With DD-RSH-CAM with spin-orbit coupling, we obtain for BaMg2O3 (Immm) a calculated energy gap of 6.29 eV. With hybrid DFT (HSE06), we obtain for triclinic LaIn17Al6O36 (P1, No. 1) a calculated energy gap of 3.37 eV. Calculations on Pt15GeB16 (Cm) with DFT (r2SCAN) yield a calculated energy gap of 0.00 eV. With hybrid DFT (HSE06), we obtain for La3BiO7 (Cmcm) a calculated energy gap of 2.75 eV. With DD-r²SCANH with spin-orbit coupling, we obtain for ferroelectric LN a calculated energy gap of 5.67 eV. Measurements on it find an optical gap of 3.85 eV (single crystal, congruent composition, absorption edge at 322 nm). Calculations on Cu8Ga7TaO16 (P1) with hybrid DFT (HSE06) yield a calculated energy gap of 1.98 eV. With hybrid DFT (HSE06), we obtain for triclinic Hf14ZrNbO32 (P1, No. 1) a calculated energy gap of 1.95 eV. With r²SCAN+rVV10, we obtain for K3Au3Sb2 (R-3m) a calculated energy gap of 1.12 eV.